First-principles data

Task: estimate the rev-vdW-DF2 result for the reaction CH3CHCH* → CH3CCH* + H* on Al/Sc-terminated Al3Sc(111).
Answer: d(C–H) at the transition state for the bond being cleaved 1.42 Å, ν_imag of the transition state (magnitude, slab frozen) 755 1/cm, q_Bader(ads) at the TS -1.89 e and zero-point energy correction to the forward activation energy -0.14 eV

Task: estimate the LDA on r²SCAN+rVV10 geometries result for a short-circuited Rh(110)/Hf0.5Zr0.5O2(001)/Rh(110) capacitor with a polar Pca2_1 film (8 cation planes thick, ordered alloy, fcc Rh strained to fit the film, abrupt single-domain model, polarization counted from cubic fluorite, polarized from bottom to top, with one O moved from the film's outermost layer into the electrode at the bottom interface, one per 79 Å², neutral cell) (remark: not checked against measurements; the moved atom left the layer that it was put in; an unfinished lab check has two electrodes in the wrong order).
Answer: reaction energy for oxygen transfer from the film into the electrode 2.20 eV

Q: What does r²SCAN+rVV10//rev-vdW-DF2 give for the reaction N2* → 2 N* on Al-terminated γ-TiAl(110) (remark: the same calculation in rev-vdW-DF2 missed its lab check; the slab's lower magnetic state isn't used)?
A: The activation energy from the adsorbed reactant is 0.38 eV and the E_TS − E(gas-phase reactant) is -0.86 eV.

Task: estimate the r²SCAN on r²SCAN+rVV10 geometries result for a vacuum-separated ZrO2 (001) slab containing 6 cation planes and constructed from the non-centrosymmetric orthorhombic structure (space group Pca2_1) (polar axis along c, 3 H2O adsorbed on each surface and 1 H⁺ transferred from the positive to the negative surface per 27 Å² cell) (remark: not checked against measurements; rough, as the bare film leaves this phase).
Answer: H2O adsorption energy per cell relative to the bare film (negative = favorable) -7.136 eV

Q: What does RPBE//r²SCAN+rVV10 give for the reaction C4H4N* + H2O → pyrrole + OH* at a full inhibitor layer of pyrrole (bound by pyrrole → C4H4N* + ½ H2; 4.0 per nm²) on bare (111) face of copper (1.48 nm² supercell) (remark: r2SCAN+rVV10 missed its lab check on layers' densities and losses; other bonds change too)?
A: The reaction energy between isolated reactants and isolated products is -0.41 eV and the byproduct desorption energy, E_des is -0.68 eV.

Q: What does G₀W₀@r²SCAN + r²SCAN+rVV10 relaxation energies give for substitutional C on the Se site in 2H-WSe2 (remark: not converged with the cell's size; not checked against measurements)?
A: The (0/-) defect level above the top of the valence band is 0.83 eV.

Task: estimate the PBEsol + Boltzmann transport with a constant mean free path result for LuNiAl (P-62m) (r2SCAN-relaxed structure) (remark: the same calculation in r2SCAN missed its lab check; so anisotropic that a polycrystal's value can lie far from the mean).
Answer: apparent carrier concentration from the magnitude of the mean Hall coefficient at 295 K 4.87 ×10²² cm⁻³ and μ_H(295 K) per nm of mean free path 1.05 cm²/(V s)

Q: What does LAK on r²SCAN geometries give for an O atom (bonded to 3 In; 2.44 Å from the defect) at an O vacancy (charge 0; the missing O was bonded to 3 In; nearest metals In at 1.7 Å, In at 2.0 Å, In at 2.6 Å, Zn at 3.3 Å and In at 3.6 Å) in amorphous In-Ga-Zn oxide (In:Ga:Zn = 3:1:1) (remark: such values missed their lab check; a learned potential made the glass)?
A: The ¹⁷O quadrupole coupling constant (C_Q) is 4.67 MHz.

Task: estimate the r²SCAN+rVV10 result for the reaction H(g) + Br* → HBr(g) (abstraction by a radical) at a surface Si atom on Br-covered Si(001)-2×1 (2.36 nm² cell) (remark: this method missed its lab check on barriers).
Answer: forward reaction barrier from the adsorbed state 0.08 eV, ΔE‡ measured from the infinitely separated reactants -0.01 eV, E_b,rev referenced to the adsorbed products 0.62 eV and overall kinetic barrier for reaction and desorption (largest cumulative climb between any state and a later one) 0.27 eV

Task: estimate the DFT-r2SCAN result for Fe on Hf's site in monoclinic HfO2 (P21/c) (net spin 5 μB at charge +1 and 4 μB at charge 0) (remark: the spin is unsure; one charge would lose its carrier to a band; the host also self-traps holes; from an extrapolated curve; such barriers missed their lab check, and real ones can be far lower).
Answer: classical barrier for hole capture at charge state 0 (configuration-coordinate diagram) 0.20 eV and activation barrier for capture of a hole at charge 0, Marcus model 0.22 eV

Q: What does DFT-r2SCAN give for a Ga atom (bonded to 4 O; 2.44 Å from the defect) at interstitial H (charge +1; as a hydroxyl; nearest metals Ga at 2.4 Å, Ga at 2.4 Å, Ga at 2.7 Å, Ga at 2.7 Å and Ga at 2.7 Å) in Ga2O3 in the amorphous state (remark: not checked against measurements; a learned potential made the glass; without the cell's charged background, about 0.2 eV higher per unit of positive charge; with the core hole its sign may differ)?
A: The initial-state Ga 1s core-level binding energy shift relative to the Ga average in the defect-free film is 0.09 eV and the initial-state chemical shift of the Ga 1s XPS binding energy from the same atom's defect-free value is 0.19 eV.

Task: estimate the r²SCAN+rVV10 result for CH3F on the bare tungsten (110) surface (adsorbed without dissociation, 0.88/nm²).
Answer: surface deformation energy 0.04 eV, adsorbate deformation energy 0.03 eV, interaction energy between the distorted adsorbate and distorted surface -0.55 eV, non-local dispersion part of the adsorption energy -0.19 eV, adsorption ΔZPE 0.03 eV and maximum adsorbate vibrational wavenumber (harmonic approximation) 3162 1/cm

Task: estimate the DFT-r2SCAN result for an O atom (bonded to 4 In at 2.08 to 2.33 Å) in amorphous InZnO_x (In/Zn = 1/1) (defect-free quenched configuration #4) (remark: such values missed their lab check; a learned potential made the glass).
Answer: ¹⁷O quadrupole coupling constant (C_Q) -2.26 MHz and η_Q 0.59

Q: What does harmonic transition-state theory on rev-vdW-DF2 give for MoO(NH2)Cl2* → MoO(NH2)Cl* + Cl* on the Mo/N-terminated β-Mo2N(001) surface (remark: this method missed its lab check on barriers; the program warned about an electronic state)?
A: The log10(k_f/s⁻¹) at 200 °C is 7.2, the log10(k_f/s⁻¹) at 300 °C is 8.3, the log10(k_f/s⁻¹) at 400 °C is 9.0 and the log10 of the reverse rate constant in s⁻¹ at 300 °C, per site at unit coverages is 9.8.

Q: What does ωB97M-V/C-PCM//B3LYP-D4 give for the splitting of the Si–Si linkage in Si(OH)3-SiH3 (a molecular model of silicon) by the combined action of two HF in water (3 additional explicit water molecules, 1 M preassociated etchant, associative pathway) (remark: this method missed its lab check)?
A: The Gibbs energy change ΔG for forming the prereaction complex from the separated reactants at 25 °C is 30.4 kJ mol⁻¹, the ΔG‡(TS1) vs. separated reactants (Si–F formation, 25 °C) is 65.7 kJ mol⁻¹, the ΔG(INT) vs. separated reactants (adduct, 25 °C) is 35.6 kJ mol⁻¹, the free-energy change at 25 °C on going from the separated reactants to the second transition state (in which Si–Si breaks and H is transferred) is 90.0 kJ mol⁻¹ and the Gibbs free energy of the product complex relative to the separated reactants at 25 °C is -113.2 kJ mol⁻¹.

Task: estimate the harmonic transition-state theory on RPBE//rev-vdW-DF2 result for the reaction MoCp(CO)3* → MoCp(CO)2* + CO* on Mo(110).
Answer: log10(k_f/s⁻¹) at 200 °C 8.8, log10(k_f/s⁻¹) at 300 °C 9.6, log10(k_f/s⁻¹) at 400 °C 10.2 and log10 of the reverse rate constant in s⁻¹ at 300 °C, per site at unit coverages 7.9

Q: What does LC-ωPBE-D3(BJ)/SMD//B3LYP-D4 give for Ge–O scission by 2 HF(aq) in the Ge(OH)3-OGe(OH)3 cluster representing GeO2 (3 additional explicit water molecules, 1 M preassociated etchant, associative pathway) (remark: this method missed its lab check; in ωB97M-V/SMD it lies below a neighboring minimum, so is no barrier from that side)?
A: The ΔG of TS2 vs. separated reactants (H transfer, 25 °C) is 20.5 kJ mol⁻¹.

Q: What does DFT-r2SCAN give for an O atom (bonded to 3 In at 2.07 to 2.16 Å) in low-density amorphous InGaZnO4 (4.75 g/cm³) (defect-free quenched configuration #8) (remark: such values missed their lab check; a learned potential made the glass)?
A: The ¹⁷O quadrupole coupling constant (C_Q) is 3.97 MHz and the η_Q is 0.42.

Task: estimate the HSE06 on r²SCAN geometries result for an O atom (bonded to 3 In and 1 Zn at 2.02 to 2.20 Å) in amorphous InZnO_x (In/Zn = 1/2) (defect-free quenched configuration #2) (remark: such values missed their lab check; a learned potential made the glass).
Answer: ¹⁷O quadrupole coupling constant (C_Q) -2.31 MHz

Q: What does r²SCAN with spin–orbit coupling give for Ba2N (R-3m) (r2SCAN-relaxed structure) (remark: without dispersion, so weakly bound layers or chains may lie too far apart)?
A: The product of bulk resistivity and electron mean free path for current along a, with constant mean free path is 27.7 ×10⁻¹⁶ Ω m², the product of bulk resistivity and electron mean free path for current along c, with constant mean free path is 239 ×10⁻¹⁶ Ω m² and the ρλ product (constant mean free path, from the direction-averaged conductivity) is 39.3 ×10⁻¹⁶ Ω m².

Q: What does LC-ωPBE-D3(BJ)/SMD//B3LYP-D4 give for Si–O bond cleavage by aqueous F⁻ in the low-k organosilicate cluster model Si(CH3)(OH)2-OH (explicit solvation by 3 further H2O, 1 mol dm⁻³ etchant, by an associative mechanism) (remark: this method missed its lab check)?
A: The activation free energy at 25 °C (largest rise from the reactants or any earlier minimum) is 94.0 kJ mol⁻¹ and the log₁₀(k_TST/s⁻¹) per bond (25 °C, [etchant] = 1 M) is -3.7.

Q: What does transition-state theory on r²SCAN on r²SCAN+rVV10 geometries give for one HCl molecule in non-crystalline SiCN hydrogenated to 21 at.% H (cell formula Si46N32C26H28) (remark: not checked against measurements; the glass is a bond-switching model; may hold only below about 10^2 Pa; for the intact gas, which may also react with the glass; may be too low, as a cell with no path isn't counted; uncertain by an order of magnitude or more; a real film may be far more permeable)?
A: The log10 of the permeability in mol/(m s Pa) (dilute gas, 25 °C, median from one cell) is -35.0.

Q: What does r²SCAN+rVV10 give for the etch step COF2(g) → COF (on 1 Ga and 1 N) + F (on 1 Ga) (COF2 breaking its C-F bond) on bare GaN(10-10) (0.99 nm² cell) (remark: not checked against measurements; the path starts from an adduct)?
A: The reactant adsorption energy (negative if bound) is -2.22 eV.

Q: What does optB88-vdW//rev-vdW-DF2 give for loss of one N atom from adsorbed CHC(CH)N to the surface, forming CHCCH* and N*, on Si-terminated CoSi2(111) (remark: the same calculation in rev-vdW-DF2 missed its lab check; the surface itself rearranges; a much lower path may exist)?
A: The activation energy from the adsorbed reactant is 1.62 eV.